Relaxed structures from a DFT study of Si on C's site at the 30° Shockley partial in C (Fd-3m)

They can include metastable forms and reference structures, such as a clean host or a free molecule. Learned potentials proposed many of the starting structures, and made any amorphous part.

The defect in the dipole's cell (C575Si), relaxed in r2SCAN:
576
Lattice="13.4648 -12.3769 0.6472 12.7765 12.3769 -0.4994 0 0 10.0687" pbc="T T T"
C 7.863 5.905 -0.176
C 10.814 3.85 -0.057
C 16.619 4.385 -0.077
C 12.258 5.908 -0.053
C 16.61 5.915 -0.087
C 9.333 6.424 -0.108
C 18.055 6.433 -0.129
C 9.351 7.978 -0.087
C 9.403 1.78 -0.024
C 13.774 1.801 0.01
C 10.848 2.308 -0.018
C 15.209 2.323 -0.013
C 15.18 3.862 -0.045
C 12.268 4.367 -0.045
C 13.712 6.422 -0.049
C 13.722 7.961 -0.033
C 10.826 8.486 -0.039
C 15.172 8.471 -0.043
C 10.872 10.03 0.014
C 15.196 10.01 -0.006
C 12.339 10.545 0.035
C 8.116 -0.294 0.133
C 12.396 -0.261 0.083
C 9.508 0.236 0.075
C 8.142 -1.854 0.205
C 18.369 -4.401 0.307
C 6.736 -3.942 0.311
C 6.735 -2.456 0.303
Si 19.887 -2.222 0.306
C 5.28 -4.429 0.374
C 19.86 -3.99 0.38
C 3.853 -1.86 0.469
C 3.885 -0.283 0.561
C 2.505 0.25 0.625
C 21.553 -1.713 0.659
C 2.628 1.813 0.743
C 25.884 -0.263 0.766
C 24.466 0.268 0.803
C 4.129 2.314 0.805
C 21.557 -0.187 0.893
C 4.159 3.858 0.864
C 21.67 2.393 0.995
C 21.683 3.914 1.009
C 5.643 4.351 0.979
C 20.231 1.906 1.118
C 8.609 3.837 1.14
C 18.787 4.414 1.11
C 18.782 5.932 1.106
C 7.132 6.421 1.058
C 6.026 -0.438 1.201
C 7.183 1.742 1.155
C 15.946 1.815 1.247
C 8.639 2.291 1.187
C 17.373 2.347 1.202
C 13.003 3.854 1.224
C 17.35 3.882 1.169
C 10.072 4.362 1.18
C 14.449 4.372 1.214
C 10.066 5.91 1.17
C 14.438 5.909 1.205
C 11.53 6.423 1.201
C 15.885 6.423 1.185
C 11.544 7.968 1.221
C 15.89 7.955 1.195
C 13.006 8.479 1.237
C 14.573 -0.254 1.331
C 18.872 -0.18 1.336
C 11.657 0.251 1.332
C 16.003 0.272 1.304
C 11.593 1.794 1.266
C 13.035 2.314 1.257
C 13.042 10.023 1.281
C 14.497 10.537 1.281
C 11.752 -10.539 1.386
C 13.207 -10.027 1.388
C 13.239 -8.484 1.43
C 14.701 -7.976 1.447
C 13.233 -3.859 1.44
C 13.196 -2.317 1.406
C 10.287 -1.816 1.417
C 14.636 -1.798 1.398
C 10.226 -0.273 1.359
C 7.347 0.201 1.351
C 10.351 -7.957 1.471
C 10.354 -6.426 1.48
C 14.711 -6.431 1.465
C 11.8 -5.912 1.46
C 16.173 -5.923 1.496
C 11.787 -4.375 1.45
C 16.164 -4.373 1.486
C 8.886 -3.882 1.495
C 17.626 -3.854 1.528
C 8.86 -2.345 1.464
C 17.563 -2.294 1.502
C 20.218 0.434 1.477
C 19.117 -6.464 1.622
C 7.456 -5.935 1.559
C 7.451 -4.416 1.556
C 6.009 -1.91 1.55
C 18.96 -1.699 1.636
C 20.605 -4.405 1.697
C 4.558 -3.916 1.657
C 4.574 -2.393 1.672
C 22.093 -3.874 1.806
C 4.738 0.212 1.795
C 22.171 -2.315 1.89
C 23.647 -1.822 1.947
C 1.786 -0.271 1.866
C 0.368 0.259 1.903
C 23.753 -0.249 2.051
C 22.376 0.298 2.117
C 4.864 1.763 2.059
C 22.397 1.866 2.203
C 6.386 2.244 2.304
C 6.386 3.818 2.288
C 20.959 4.427 2.292
C 7.862 5.904 2.346
C 19.503 2.455 2.365
C 19.503 3.94 2.354
C 7.862 4.346 2.361
C 16.622 4.385 2.44
C 16.612 5.916 2.43
C 9.332 6.426 2.412
C 18.057 6.433 2.388
C 9.347 7.981 2.432
C 18.109 0.318 2.542
C 9.394 1.779 2.496
C 13.776 1.802 2.527
C 18.088 1.865 2.466
C 10.845 2.306 2.501
C 15.212 2.323 2.504
C 10.812 3.849 2.461
C 15.181 3.862 2.472
C 12.267 4.367 2.473
C 12.258 5.908 2.465
C 13.713 6.422 2.468
C 13.724 7.963 2.484
C 10.824 8.486 2.483
C 15.177 8.474 2.474
C 10.875 10.032 2.541
C 15.209 10.015 2.509
C 13.914 -10.55 2.633
C 12.403 -0.261 2.599
C 16.72 -0.234 2.591
C 9.468 0.238 2.606
C 13.834 0.258 2.58
C 12.338 10.545 2.562
C 11.053 -10.008 2.675
C 15.386 -10.036 2.656
C 11.072 -8.472 2.71
C 15.423 -8.494 2.706
C 12.522 -7.964 2.7
C 12.528 -6.426 2.714
C 13.981 -5.915 2.718
C 9.617 -4.386 2.742
C 13.968 -4.373 2.709
C 11.056 -3.865 2.709
C 15.419 -3.858 2.722
C 11.023 -2.325 2.677
C 15.371 -2.313 2.689
C 8.119 -1.836 2.727
C 12.457 -1.805 2.653
C 16.803 -1.787 2.698
C 8.024 -0.302 2.661
C 16.898 -7.991 2.755
C 8.184 -6.435 2.794
C 16.909 -6.439 2.774
C 9.628 -5.917 2.752
C 18.381 -5.93 2.841
C 18.379 -4.365 2.824
C 6.717 -3.899 2.833
C 6.702 -2.354 2.824
C 5.278 -4.42 2.892
C 19.857 -3.839 2.893
C 19.852 -2.259 2.896
C 3.888 -1.859 2.983
C 21.413 -1.771 3.119
C 3.991 -0.302 3.066
C 2.552 0.245 3.125
C 20.273 0.433 3.176
C 25.875 -0.262 3.297
C 21.591 -0.215 3.327
C 24.457 0.271 3.334
C 2.64 1.81 3.255
C 4.135 2.308 3.317
C 4.164 3.858 3.378
C 20.257 1.906 3.54
C 21.679 2.401 3.494
C 21.687 3.919 3.522
C 5.645 4.354 3.493
C 18.787 4.416 3.637
C 18.782 5.934 3.631
C 7.123 6.44 3.563
C 7.161 1.735 3.682
C 8.632 2.285 3.707
C 17.37 2.352 3.726
C 8.605 3.834 3.658
C 13.003 3.854 3.741
C 17.348 3.885 3.694
C 10.071 4.36 3.697
C 14.449 4.372 3.731
C 10.064 5.909 3.687
C 14.438 5.908 3.722
C 11.529 6.422 3.718
C 15.884 6.423 3.702
C 11.543 7.966 3.738
C 15.889 7.953 3.714
C 18.966 -0.197 3.768
C 11.66 0.251 3.841
C 15.996 0.271 3.832
C 11.594 1.795 3.781
C 15.943 1.816 3.771
C 13.035 2.314 3.773
C 13.007 8.479 3.754
C 13.046 10.022 3.797
C 14.501 10.537 3.796
C 11.75 -10.538 3.909
C 13.206 -10.025 3.908
C 13.239 -8.483 3.949
C 13.192 -2.318 3.926
C 10.288 -1.816 3.928
C 14.629 -1.799 3.92
C 10.233 -0.272 3.867
C 14.568 -0.254 3.857
C 7.27 0.199 3.936
C 10.353 -7.955 3.987
C 14.701 -7.974 3.965
C 10.355 -6.425 3.998
C 14.711 -6.43 3.982
C 11.8 -5.912 3.978
C 16.176 -5.919 4.013
C 11.787 -4.375 3.968
C 16.166 -4.37 4.002
C 8.887 -3.883 4.006
C 13.231 -3.859 3.958
C 17.632 -3.847 4.041
C 8.862 -2.346 3.975
C 17.598 -2.295 3.995
C 19.079 -1.743 4.035
C 19.118 -6.456 4.136
C 7.456 -5.935 4.069
C 7.451 -4.416 4.063
C 20.596 -4.366 4.204
C 4.554 -3.919 4.18
C 4.564 -2.401 4.208
C 5.984 -1.906 4.161
C 22.079 -3.866 4.322
C 22.112 -2.312 4.387
C 1.798 -0.272 4.372
C 4.659 0.218 4.378
C 0.378 0.259 4.41
C 23.61 -1.814 4.451
C 5.97 -0.435 4.525
C 23.696 -0.248 4.579
C 22.256 0.301 4.638
C 4.843 1.773 4.588
C 22.356 1.858 4.719
C 6.378 2.256 4.824
C 6.382 3.823 4.804
C 20.961 4.418 4.808
C 19.536 2.354 4.875
C 19.521 3.898 4.866
C 7.859 4.351 4.874
C 7.858 5.915 4.857
C 16.61 5.917 4.948
C 9.33 6.429 4.926
C 18.055 6.434 4.905
C 9.343 7.983 4.945
C 18.21 0.304 5.035
C 9.403 1.779 5.01
C 13.772 1.802 5.044
C 18.116 1.839 4.97
C 10.848 2.308 5.016
C 15.207 2.324 5.021
C 10.814 3.85 4.977
C 15.179 3.863 4.989
C 12.268 4.367 4.99
C 16.618 4.388 4.957
C 12.258 5.908 4.982
C 13.713 6.422 4.986
C 13.722 7.961 5.001
C 10.82 8.487 4.995
C 15.172 8.471 4.992
C 10.861 10.031 5.047
C 15.197 10.01 5.029
C 13.919 -10.55 5.147
C 12.394 -0.261 5.117
C 16.764 -0.241 5.089
C 9.508 0.235 5.109
C 13.825 0.258 5.097
C 12.335 10.546 5.07
C 11.037 -10.017 5.193
C 15.39 -10.037 5.171
C 11.066 -8.476 5.227
C 15.425 -8.494 5.221
C 12.519 -7.967 5.217
C 12.526 -6.427 5.232
C 13.981 -5.915 5.235
C 13.968 -4.373 5.225
C 11.053 -3.865 5.227
C 15.422 -3.857 5.237
C 11.019 -2.325 5.194
C 15.384 -2.312 5.196
C 8.142 -1.855 5.24
C 12.452 -1.805 5.171
C 16.836 -1.786 5.2
C 8.116 -0.294 5.167
C 16.899 -7.992 5.271
C 8.181 -6.434 5.312
C 16.91 -6.438 5.289
C 9.626 -5.917 5.269
C 9.614 -4.386 5.259
C 18.378 -4.363 5.339
C 6.736 -3.941 5.346
C 6.735 -2.455 5.337
C 18.382 -5.928 5.356
C 5.281 -4.428 5.408
C 19.853 -3.831 5.408
C 19.849 -2.251 5.384
C 3.854 -1.86 5.503
C 21.378 -1.768 5.641
C 3.886 -0.282 5.595
C 2.506 0.25 5.659
C 25.881 -0.262 5.801
C 24.461 0.268 5.837
C 2.629 1.814 5.777
C 4.13 2.315 5.839
C 21.505 -0.215 5.907
C 4.161 3.861 5.898
C 21.668 2.391 6.028
C 21.682 3.914 6.043
C 5.643 4.355 6.011
C 20.23 1.909 6.147
C 18.787 4.415 6.143
C 18.782 5.933 6.14
C 7.122 6.439 6.076
C 6.026 -0.438 6.236
C 7.183 1.742 6.188
C 8.64 2.29 6.22
C 17.371 2.351 6.231
C 8.609 3.836 6.171
C 17.349 3.884 6.201
C 10.072 4.362 6.212
C 14.449 4.372 6.248
C 10.065 5.911 6.202
C 14.438 5.909 6.239
C 11.529 6.423 6.234
C 15.885 6.424 6.22
C 15.891 7.955 6.23
C 18.887 -0.198 6.337
C 16.001 0.271 6.334
C 11.592 1.794 6.3
C 15.945 1.816 6.278
C 13.035 2.314 6.291
C 13.003 3.854 6.258
C 11.542 7.968 6.253
C 13.005 8.479 6.27
C 13.043 10.023 6.312
C 14.497 10.537 6.314
C 11.75 -10.54 6.421
C 13.207 -10.027 6.422
C 13.193 -2.318 6.438
C 14.632 -1.799 6.428
C 10.226 -0.273 6.394
C 14.571 -0.254 6.362
C 7.347 0.201 6.385
C 11.656 0.251 6.367
C 13.239 -8.484 6.464
C 10.35 -7.957 6.505
C 14.702 -7.975 6.481
C 10.353 -6.426 6.515
C 14.711 -6.431 6.499
C 11.8 -5.913 6.494
C 16.175 -5.92 6.529
C 11.786 -4.375 6.485
C 16.164 -4.372 6.517
C 8.886 -3.882 6.53
C 13.231 -3.859 6.474
C 8.86 -2.345 6.498
C 17.589 -2.3 6.502
C 10.286 -1.816 6.451
C 19.053 -1.751 6.518
C 20.212 0.437 6.495
C 7.456 -5.934 6.594
C 7.45 -4.416 6.59
C 17.626 -3.85 6.555
C 6.01 -1.91 6.585
C 19.117 -6.456 6.652
C 20.594 -4.368 6.717
C 4.558 -3.916 6.692
C 4.574 -2.393 6.707
C 22.08 -3.87 6.837
C 4.738 0.212 6.829
C 22.114 -2.321 6.897
C 1.786 -0.271 6.899
C 0.367 0.259 6.936
C 23.619 -1.819 6.959
C 23.74 -0.254 7.078
C 22.356 0.279 7.142
C 4.864 1.763 7.093
C 22.389 1.858 7.232
C 6.385 2.243 7.337
C 6.385 3.817 7.319
C 20.959 4.427 7.326
C 19.502 2.456 7.393
C 19.502 3.941 7.387
C 7.862 4.344 7.386
C 7.862 5.9 7.368
C 9.332 6.425 7.442
C 18.057 6.433 7.423
C 18.105 0.314 7.545
C 9.394 1.779 7.53
C 18.087 1.863 7.483
C 10.845 2.306 7.535
C 15.211 2.323 7.537
C 10.812 3.849 7.495
C 15.181 3.862 7.506
C 12.267 4.367 7.507
C 16.622 4.385 7.474
C 12.258 5.908 7.498
C 16.612 5.916 7.465
C 13.713 6.422 7.502
C 9.346 7.981 7.462
C 13.724 7.963 7.517
C 10.823 8.486 7.511
C 15.177 8.474 7.508
C 15.209 10.015 7.543
C 12.402 -0.261 7.633
C 16.716 -0.234 7.613
C 9.468 0.238 7.64
C 13.834 0.258 7.613
C 13.776 1.802 7.561
C 10.872 10.032 7.559
C 12.336 10.545 7.585
C 13.913 -10.55 7.666
C 11.049 -10.013 7.707
C 15.386 -10.037 7.69
C 11.07 -8.474 7.743
C 15.423 -8.494 7.74
C 12.521 -7.966 7.734
C 12.527 -6.426 7.748
C 13.967 -4.374 7.742
C 11.056 -3.865 7.744
C 11.023 -2.325 7.711
C 15.373 -2.313 7.706
C 12.457 -1.805 7.687
C 16.807 -1.787 7.707
C 8.024 -0.302 7.695
C 16.898 -7.992 7.789
C 8.183 -6.435 7.828
C 16.909 -6.44 7.806
C 9.628 -5.917 7.786
C 13.98 -5.915 7.752
C 9.617 -4.387 7.776
C 15.419 -3.858 7.752
C 8.119 -1.836 7.762
C 18.38 -5.931 7.872
C 5.278 -4.42 7.926
C 18.376 -4.366 7.853
C 6.717 -3.899 7.867
C 19.849 -3.84 7.919
C 6.702 -2.354 7.858
C 19.833 -2.255 7.855
C 3.888 -1.859 8.017
C 21.403 -1.773 8.145
C 3.99 -0.303 8.099
C 2.552 0.245 8.158
C 20.262 0.435 8.198
C 25.873 -0.262 8.326
C 2.64 1.809 8.288
C 21.578 -0.22 8.361
C 24.453 0.27 8.363
C 4.134 2.306 8.351
C 4.162 3.855 8.411
C 21.677 2.399 8.525
C 5.644 4.349 8.525
C 20.254 1.905 8.571
C 21.686 3.918 8.554
C 7.132 6.416 8.581
C 18.929 -0.169 8.749
C 7.161 1.735 8.716
C 8.632 2.285 8.74
C 8.605 3.834 8.69
C 17.349 3.882 8.726
C 10.071 4.36 8.73
C 18.787 4.414 8.671
C 10.065 5.908 8.72
C 18.782 5.933 8.665
C 15.884 6.422 8.737
C 15.889 7.953 8.748
C 11.594 1.795 8.815
C 15.944 1.815 8.802
C 13.036 2.314 8.808
C 17.371 2.347 8.755
C 13.003 3.854 8.775
C 14.449 4.371 8.765
C 14.438 5.908 8.756
C 11.529 6.422 8.751
C 11.544 7.967 8.77
C 13.006 8.479 8.786
C 13.044 10.022 8.827
C 14.5 10.537 8.828
C 11.748 -10.539 8.941
C 13.205 -10.026 8.941
C 14.634 -1.799 8.948
C 18.984 -1.675 8.918
C 10.233 -0.272 8.901
C 14.57 -0.254 8.889
C 11.66 0.251 8.875
C 15.996 0.271 8.861
C 13.238 -8.484 8.982
C 10.352 -7.955 9.021
C 14.7 -7.975 8.998
C 10.354 -6.425 9.032
C 14.711 -6.431 9.016
C 11.801 -5.912 9.012
C 16.174 -5.922 9.046
C 11.787 -4.375 9.002
C 16.165 -4.37 9.034
C 8.887 -3.883 9.041
C 13.232 -3.859 8.992
C 8.862 -2.346 9.01
C 13.196 -2.318 8.958
C 17.566 -2.283 8.993
C 10.288 -1.816 8.963
C 7.27 0.199 8.97
C 7.456 -5.935 9.104
C 7.451 -4.417 9.097
C 17.629 -3.849 9.068
C 19.116 -6.465 9.166
C 20.605 -4.417 9.227
C 4.554 -3.92 9.214
C 4.564 -2.401 9.243
C 5.984 -1.906 9.195
C 22.089 -3.876 9.359
C 22.159 -2.31 9.418
C 1.797 -0.273 9.405
C 4.658 0.218 9.412
C 0.378 0.258 9.442
C 23.634 -1.816 9.468
C 5.97 -0.435 9.559
C 23.703 -0.246 9.608
C 4.843 1.772 9.622
C 22.264 0.311 9.671
C 22.359 1.863 9.75
C 6.382 3.822 9.839
C 20.961 4.417 9.842
C 6.378 2.255 9.858
C 19.536 2.35 9.911
C 19.522 3.895 9.901
C 7.861 4.347 9.909
C 18.114 1.837 10.005
C 16.759 -0.238 10.124
C 13.828 0.258 10.132
C 18.2 0.307 10.066
C 13.917 -10.551 10.18
C 11.038 -10.015 10.226
C 15.388 -10.039 10.205
C 11.021 -2.325 10.228
C 15.385 -2.311 10.23
C 12.455 -1.805 10.205
C 16.83 -1.78 10.232
C 11.066 -8.476 10.261
C 15.423 -8.498 10.255
C 12.519 -7.967 10.251
C 16.895 -7.998 10.305
C 16.904 -6.451 10.323
C 8.181 -6.435 10.346
C 12.527 -6.426 10.266
C 9.626 -5.918 10.304
C 13.982 -5.915 10.269
C 9.614 -4.386 10.293
C 13.97 -4.372 10.26
C 11.054 -3.864 10.261
C 15.424 -3.856 10.271
C 18.366 -5.949 10.389
